DFT results

formula  symmetry  system  theory  result
Ba8Sb4OH2  I4/mmm  biaxially strained by -2.4% in the (001) plane  PBEsol  hole mass (harmonic mean over directions) 0.202 m_e; energy relative to the unstrained cell 10.78 meV/atom; mean in-plane stress, positive in tension -2.233 GPa
Al5NP4  Imm2  under uniaxial strain of -0.8% in the [010] direction  PET-OMAD-S (machine-learned potential)  volume 17.9 Å³ per atom
zinc-blende zirconium monocarbide  -  -  r2SCAN  calculated smallest direct gap 0.746 eV
CrTiN2  P63/mmc  -  PBE  volume 9.3 Å³ per atom